Simulation summary

At the ωB97M(2) with measured sublimation enthalpies level, the reaction Rh(acac)(cod)(g) + 3/4 (CH3)3CNH2(g) → Rh(s) + 15/4 CH3CHCH2(g) + 2 CH2CO(g) + 3/4 HCN(g) (acac: acetylacetonate, cod: 1,5-cyclooctadiene) (remark: the same calculation in ωB97M-V missed its lab check) shows a ΔH$_{rxn}$(298 K) of 4.82 eV. According to ωB97M-V//ωB97X-D3(BJ), the gas-phase reaction e + VCl$_3$(NiPr$_2$) → VCl$_2$(NiPr$_2$) + Cl⁺ + 2e (remark: not checked against measurements) has a thermodynamic threshold energy at 0 K of 16.08 eV. According to r2SCAN meta-GGA, C on O's site next to Mg on Hf's site in HfO2 [Pca21] (charge -1, at a 3-fold site of O, C1 symmetry, atom: the defect's C, with 1 O, 3 Hf and 1 Mg as neighbours) has a single-atom spring constant k$_{max}$ along the stiffest direction with all other atoms clamped of 28.2 eV/Å², an on-site IFC (intermediate axis, other atoms fixed) of 13.5 eV/Å² and a minimum principal value of the onsite force-constant tensor Φ$_{ii}$ (all other atoms clamped) of 8.98 eV/Å². According to transition-state theory with Eckart tunneling on ωB97M-V//ωB97X-D3(BJ), the gas-phase protolysis Pt(NH2)F5 + NH3 → Pt(NH2)2F4 + HF (remark: this method missed its lab check on rates; needs a change of spin, so may be far slower; overstated, as the saddle lies below the reactants; a path in another spin may be far faster; strong spin-orbit coupling is left out) has a triplet-channel log₁₀[k$_∞$(100 °C)/(cm³ molecule⁻¹ s⁻¹)] of -11.2, a triplet-channel log₁₀[k$_∞$(200 °C)/(cm³ molecule⁻¹ s⁻¹)] of -11.4, a triplet-channel log₁₀[k$_∞$(300 °C)/(cm³ molecule⁻¹ s⁻¹)] of -11.5 and a triplet-channel log₁₀[k$_∞$(400 °C)/(cm³ molecule⁻¹ s⁻¹)] of -11.5. At the r2SCAN ΔSCF on r2SCAN+rVV10 geometries level, a surface O atom (bonded to 3 Ti, and to Al of the adsorbate; level with the adsorbate-free surface's top heavy atom; one of 2 alike) beside the adsorbed product of the step O-H* + AlMe3 → O-AlMe2* + CH4 on O/TiN(111) (1 ML in bulk-continuation N sites, 1/3 of the O present as OH) (surface coverage 1.08 nm⁻²) (remark: its lab check passed, but had no case like this; an idealized termination; the product may have lower forms) shows a binding energy of the O 1s photoemission line (zero at the Fermi level, calibrated using one measured line) of 530.87 eV. At the r2SCAN ΔSCF level, the As–Cd complex (As$_{\mathrm{N}}$–Cd$_{\mathrm{Ga}}$) in α-GaN (charge +1, atom: Ga with 3 N at 1.91 to 1.95 Å and 1 As at 2.30 Å, 2.3 Å from the defect) (remark: such values missed their lab check, which had only other elements; less sure, as charge may have moved towards the hole) shows a Ga 2p core-level shift relative to the perfect crystal of 0.44 eV and a screening contribution to the Ga 2p binding-energy shift with respect to the pristine crystal of -0.32 eV. According to r2SCAN+rVV10, the reaction O-H* + (O)2HfCl2* → (O)3HfCl* + HCl (later ligand exchange; following O-H* + HfCl4 → O-HfCl3* + HCl and then O-H* + O-HfCl3* → (O)2HfCl2* + HCl; the grafted Hf is bonded to two O and one OH of the surface) on hydroxylated α-Al2O3(0001), with 15.3 bridging OH per nm² (1.37 nm² cell) (remark: this method missed its lab check on barriers; a lower path may exist; may be largely strain; the path ends above the lowest product, and the step's own rise may be far lower; the saddle may be that of another motion) has an overall barrier height, largest energy difference between any state and a later, higher one, counting desorption of 2.42 eV. At the HSE06 hybrid DFT level, Mg on Ga's site next to Zn on Ga's site in beta-Ga2O3 [C2/m] (charge 0, spin 1, on the Ga site with 4 O at a mean 1.84 Å and the Ga site with 6 O at a mean 2.00 Å, about C1 symmetry, nucleus: O with 3 Ga at 1.87 to 2.00 Å, 3.97 Å from the atom with the most spin) (remark: the ground state is unsure) shows an oxygen-17 hyperfine interaction tensor eigenvalue closest to zero of -5.87 MHz, a ¹⁷O A-tensor eigenvalue of intermediate magnitude of -5.99 MHz, a largest-magnitude principal value of the ¹⁷O hyperfine tensor of -58.7 MHz and a core contribution to the ¹⁷O Fermi contact term of 15.0 MHz.